| Formula | Case | Method | Remark | Result |
|---|---|---|---|---|
| Y-doped wurtzite AlN with Y on 8.33% of cation sites, confined to alternate (0001) planes | mechanically free, Al44Y4N48 cell, lowest of the unconstrained pathways found for reversing the polarization of 48 formula units | r²SCAN+rVV10 | not checked against measurements | energy barrier for polarization reversal 82.4 meV per formula unit |
| Y-doped ferroelectric orthorhombic ZrO2 (Pca2_1, 12.5% of cation sites) with charge-compensating vacancies on 3.12% of the O sites and the dopants successively filling adjacent cation planes perpendicular to the a axis | stress-free Zr28Y4O62 supercell, uniform polarization switching with interchange of the polar and nonpolar layers | DFT-LDA | not checked against measurements; the polar phase is strongly distorted | energy barrier for polarization reversal 39.0 meV per formula unit; energy offset of the reversed-polarization state from the starting state, without dopant migration 36.0 meV per formula unit; Ps = ΔP/2 along the c axis 38.9 μC/cm2 |